formula	symmetry	system	theory	isotropic ¹⁷O HFCC [MHz]	electron–nuclear dipolar coupling constant T for ¹⁷O (A∥ = A_iso + 2T) [MHz]	¹⁷O quadrupole coupling constant [MHz]	η_Q	spin-up minus spin-down electron count in the atom's Voronoi cell [electrons]	p-projected spin magnetization within the atom's PAW sphere [electrons]
monoclinic HfO2	P2_1/c	hafnium-site vanadium, charge 0, spin 1/2, about C1 symmetry, nucleus: O with 3 Hf at 2.14 to 2.25 Å and 1 V at 2.18 Å, 2.18 Å from the atom with the most spin	HSE06	2.59	-2.56	-1.89	0.23	0.003	-0.004